When Cu1 Ga9 Sc2 (P4/mmm) is calculated with DFT-r2SCAN, the avg. Bader charge (Sc) is 1.41 e, the avg. Bader charge (Cu) is -0.07 e and the avg. Bader charge (Ga) is -0.31 e.